* InGa2P3 (110) surface (Cmc21, No. 36), d_slab = 11.6 Å: r²SCAN EA 3.8 eV
* MnS2 (manganese disulfide) (Pa-3, No. 205), (001)-oriented surface, d_slab = 10.9 Å: GGA-PBEsol magnetic moment per atom 0.6 μB per atom
* Mg2AsCl (11-20) surface (R3m, No. 160), d_slab = 6.5 Å: RPBE (remark: doubtful: it includes the strain energy of another functional's geometry) surface energy 0.2 J/m2
* NiPtO4 (P2/m): rev-vdW-DF2 cell volume per atom 11 Å³/atom